Simulation summary

When a dilute F solute in Hf3Al3C5 (P63/mmc) is calculated with r2SCAN, the C-site substitutional solution enthalpy of F is -1.99 eV, the enthalpy of solution of F substituting for C at the solubility limit is 3.16 eV and the relaxation volume of F on the C site is 3.6 Å³.
When F as a dilute alloying solute in NbZr₅C₅ (#12) is calculated with r2SCAN, the C-site substitutional solution enthalpy of F is -4.67 eV, the enthalpy of solution of F substituting for C at the solubility limit is 0.27 eV and the relaxation volume of F on the C site is 3.9 Å³.
When F as a dilute alloying solute in Al₃V₁₂C₈ (#193) is calculated with r2SCAN, the C-site substitutional solution enthalpy of F is -1.69 eV, the enthalpy of solution of F substituting for C at the solubility limit is 3.25 eV and the relaxation volume of F on the C site is 3.1 Å³.
When F as a dilute alloying solute in TaTiC₂ (#123) is calculated with r2SCAN, the C-site substitutional solution enthalpy of F is -3.73 eV, the enthalpy of solution of F substituting for C at the solubility limit is 0.70 eV and the relaxation volume of F on the C site is 4.1 Å³.
When F as a dilute alloying solute in AlZr₄C₃ (#194) is calculated with r2SCAN, the C-site substitutional solution enthalpy of F is -3.89 eV, the enthalpy of solution of F substituting for C at the solubility limit is 1.08 eV and the relaxation volume of F on the C site is 0.1 Å³.
When a dilute F solute in Zr4GaC2 (Cmcm) is calculated with r2SCAN, the C-site substitutional solution enthalpy of F is -4.18 eV, the enthalpy of solution of F substituting for C at the solubility limit is 0.86 eV and the relaxation volume of F on the C site is 1.8 Å³.
When F as a dilute alloying solute in Nb₃HfC₄ (#221) is calculated with r2SCAN, the C-site substitutional solution enthalpy of F is -3.36 eV, the enthalpy of solution of F substituting for C at the solubility limit is 1.17 eV and the relaxation volume of F on the C site is 6.3 Å³.